Calculated properties

With r2SCAN, we obtain for MgNiGa6 (space group R-3m) a volume of 17.7 Å³ per atom. Calculations on Cu₃FeS₄ (space group P4̄3m, No. 215) with r2SCAN yield a volume of 18.9 Å³ per atom.